Compound & Symmetry & Method & Result \\
\hline
K4CdP2 & R-3m & r2SCAN+rVV10 & mean Bader charge (K) 0.75 e; mean Bader charge (Cd) 0.00 e; mean Bader charge (P) -1.50 e \\
YAu₅ intermetallic & #8 & r2SCAN & states at the Fermi level per eV per atom of its element (Y 4d) 0.91; states at the Fermi level per eV per atom of its element (Au 5d) 0.13 \\